Calculated properties

Within DFT (PBE), a chlorine-on-oxygen substitution in rutile GeO2 (1 in 16) (remark: doubtful: it includes the strain energy of another functional's geometry) is found to have a substitution energy E_sub of 4.30 eV. Within DFT (PBE), a tantalum-on-niobium substitution in TiNbRu4Al2 [R-3m] (1 in 4) is found to have a substitution energy E_sub of -0.29 eV. Within SevenNet-l3i5 (machine-learned potential), Cd substituting for In (site 1 of 2) in In3Ga2AlP6 [P1] (1 in 9) is found to have a substitution energy E_sub of 0.53 eV. A titanium-on-indium substitution (next to 2 As and 2 P) in In2Ga4PAs5 [Pm] (1 in 4) was studied in DFT-LDA (remark: doubtful: it includes the strain energy of another functional's geometry), where its substitution energy E_sub equals 0.26 eV. A substitutional germanium atom in a sheet of P (1 in 32) was studied in r2SCAN meta-GGA, where its substitution energy E_sub equals 1.11 eV. C substituting for Ge in SiGe [R-3m] (1 in 14) was studied in optB88-vdW (remark: doubtful: it includes the strain energy of another functional's geometry), where its substitution energy E_sub equals 1.37 eV. A magnesium-on-scandium substitution (site 1 of 3) in Sc5GaN6 [C2/m] (1 in 10) was studied in r2SCAN meta-GGA (remark: doubtful: it includes the strain energy of another functional's geometry), where its substitution energy E_sub equals 3.64 eV. Within PBE+D3(BJ), an antimony-on-selenium substitution (site 1 of 4) in In6Ga6TeS2Se9 [P31m] (1 in 9) is found to have a substitution energy E_sub of 2.07 eV. Within r²SCAN+D3(BJ)-ATM, an arsenic-on-nitrogen substitution (site 2 of 7) in In5GaAlN7 [Cm] (1 in 21) (remark: doubtful: it includes the strain energy of another functional's geometry) is found to have a substitution energy E_sub of 1.71 eV. A phosphorus-on-silicon substitution (site 1 of 7) in SnSi7 [P3m1] (1 in 28) was studied in WC (remark: doubtful: it includes the strain energy of another functional's geometry), where its substitution energy E_sub equals 0.14 eV. A titanium-on-aluminum substitution (site 1 of 2) in B3Al2P5 [Cm] (1 in 6) was studied in vdW-DF (remark: doubtful: it includes the strain energy of another functional's geometry), where its substitution energy E_sub equals 0.96 eV. A phosphorus-on-oxygen substitution (5-fold site) in BaSrTi2O6 [R3m] (1 in 18) was studied in DFT (PBEsol), where its substitution energy E_sub equals 7.09 eV.